DFT (r2SCAN) gives orthorhombic Al2 Ni1 O8 Pt1 in #47 (remark: doubtful: the cell and its end members may not have kept one structure) an enthalpy of mixing ΔH_mix from the Pmmm end members PtAlO4 and NiAlO4 of -7.486 meV atom⁻¹.